DFT results

r²SCAN with a full core hole predicts that an O atom (neighbours Ga at 1.88 Å (which has 4 O), Zn at 1.95 Å (4 O), In at 2.13 Å (6 O), Zn at 2.16 Å (4 O)) in amorphous InGaZnO4 of low density (5.24 g/cm³) (defect-free, quenched sample 7, 1 eV broadening, energy scale calibrated to ZnO's measured peak) (remark: not checked against measurements; a learned potential made the glass) has an O K-edge absorption intensity at the top of peak 1 of 2 (as a cross section) of 0.84 Mb and an O K-edge XAS peak cross-section (peak 2 of 2) of 1.05 Mb.